cubic GaMo4S8
functional: r2SCAN+D3
spin magnetic moment of Mo: 0.18 Bohr magnetons

monoclinic MoO2 (P21/c)
functional: r2SCAN0
spin magnetic moment of Mo: 0.70 Bohr magnetons

molybdenum diiodide (MoI2) (Cmce, #64)
functional: PBE+U
remark: it relaxed far from the starting structure
spin magnetic moment of Mo: 3.08 Bohr magnetons

red bronze KMo3O9
functional: rVV10
spin magnetic moment of Mo: 0.00 Bohr magnetons

dimolybdenum nitride (Mo2N) (I4_1/amd, #141)
functional: OFR2
spin magnetic moment of Mo: 0.00 Bohr magnetons

Ir3Ge7-type molybdenum antimonide
functional: r2SCAN+D4
spin magnetic moment of Mo: 0.00 Bohr magnetons

molybdenum pentafluoride (MoF5) (C2/m, #12)
functional: DFT (r2SCAN)
spin magnetic moment of Mo: 0.47 Bohr magnetons

Mo5Ge3 (P6_3/mcm, #193)
functional: MS2
spin magnetic moment of Mo: 0.00 Bohr magnetons

Mo2S3 (P21/m)
functional: B3LYP
spin magnetic moment of Mo: 0.00 Bohr magnetons

δ-MoN (P63mc)
functional: r2SCANh
spin magnetic moment of Mo: 0.00 Bohr magnetons